crystal & case & theory & remark & result \\
\hline
LaF3(0001) & top La atom (originally bonded to 9 F) carrying 1 NH3, 1.33 nm² cell & r2SCAN+rVV10 & - & Bader charge of the La atom 2.38 e; overall QTAIM (Bader) charge of the ligands 0.07 e; outward movement of the La atom 0.06 Å; d$_{min}$(La–surface) 2.41 Å; number of surface atoms still bonded to the La atom 9 \\
LaCl3(10-10) & top La atom (originally bonded to 8 Cl) carrying 1 CH3 (the surface has 1 Cl fewer), 1.96 nm² cell & r2SCAN+rVV10 & - & Bader charge of the La atom 2.12 e; overall QTAIM (Bader) charge of the ligands -0.60 e; outward movement of the La atom 0.00 Å; d$_{min}$(La–surface) 2.90 Å; number of surface atoms still bonded to the La atom 7 \\
La_Mo defect in an MIM stack of amorphous Al$_{2}$O$_{3}$ between Mo(110) electrodes with an excess of 6.2 O/nm² & electrode termination layer at interface 1, bonded to 6 Mo and 3 O atoms, sheet density 8.9×10¹³/cm² & HSE06 & one site in one model & Bader charge of the La atom 1.54 e \\